Task: estimate the RPBE//r²SCAN+rVV10 result for the etch step (*Si)SiH3 → *SiH + SiH2(g) (SiH2 leaving; once the site has reacted with 2 H2) on H/Si(100)-(2×1) with H-Si-Si-H dimers (1.18 nm² surface cell) (remark: r2SCAN+rVV10 missed its lab check on barriers; a lower path may exist; the products lie above the transition state; the saddle covers only part of the step).
Answer: activation barrier 1.53 eV and maximum energy increase from any state to any later state along the reaction path, counting desorption 2.02 eV

Q: What does RPBE//r²SCAN+rVV10 give for the etch step (*O)3Si(OCH3) + HF(g) → (*O)2SiF(OCH3) + *OH (HF breaking the Si-O back bond) on (101) surface of α-cristobalite SiO2 with a single-silanol density of 4.9 nm⁻² (1.63 nm² surface cell) (remark: r2SCAN+rVV10 missed its lab check on barriers)?
A: The intrinsic activation barrier (referenced to the adsorbed reactants) is 1.66 eV, the barrier height relative to the separated reactants is 1.22 eV and the activation energy of the reverse reaction is 0.32 eV.